First-principles data

When ZrPdSn (space group P63/mmc) is calculated with MS1, the density of states within about 0.2 eV of the Fermi level is 0.677 states/eV per atom and the energy relative to the F-43m structure is 152.3 meV/atom.
When Cs2 F5 Zn1 (space group P4/mmm) (+1% (001) biaxial strain) is calculated with WC (remark: doubtful: the average over energy may be far from the value at the Fermi level itself, and can even change the other way), the density of states within about 0.2 eV of the Fermi level is 0.879 states/eV per atom.
When Al1 Ni1 P1 (space group I4/mmm) is calculated with hybrid DFT (HSE06), the density of states within about 0.2 eV of the Fermi level is 0.305 states/eV per atom.
When La3 S4 Sc1 (space group Cmmm) is calculated with hybrid DFT (HSE06), the density of states within about 0.2 eV of the Fermi level is 0.446 states/eV per atom.